DFT results

compound, symmetry, case, theory, remark, result
Li4SrSb2, R-3m, +3% shear strain between [1-100] and [0001], hybrid DFT (HSE06), without LO-TO splitting, top optical phonon 393 cm⁻¹
TiPt8, I4/mmm, -, rev-vdW-DF2, doubtful: it includes the strain energy of another functional's geometry, energy of formation -0.46 eV per atom